Simulation summary

Ag3BO3 [R-3c, No. 167] was studied in DD-r2SCANH with spin-orbit coupling, where its calculated band gap equals 2.77 eV.

IrZn [P-6m2, No. 187] was studied in DFT (r2SCAN), where its ΔH_f equals -0.22 eV/atom.

Within r2SCAN, without spin-orbit coupling, over all directions, Sr3B2S6 [C2/c] is found to have an electron effective mass of 1.83 m₀.

AuB2K3Pt6 [R-3m, No. 166] was studied in DFT (r2SCAN), where its magnetization M equals 0.00 μB/atom.